rev-vdW-DF2 gives ring-C6 adsorbed on Ru(10-15) (ring-C6: a ring of bare carbon atoms) a minimum bond length from adsorbed-species carbon to surface ruthenium of 2.11 Å and a longest C-C bond length in the adsorbate of 1.50 Å.